Simulation summary

Compound, Space group, System, Functional, Calculated band gap [eV]
trigonal ZrLi2N2, #164, +0.8% (0001) biaxial strain, HSE06@PBE, 3.05